DFT results

rev-vdW-DF2 run on reaction Mo(N(CH3)2)(NH3)* → Mo(N(CH3)2)* + NH3* on Mo/N-terminated β-Mo2N(001) finished: Mo-N distance in the transition state (breaking bond) = 2.96 Å, magnitude of the transition state's imaginary frequency (rigid slab) = 47 cm-1, net Bader charge on the adsorbate in the transition state = -0.23 e, zero-point correction to the forward barrier = -0.04 eV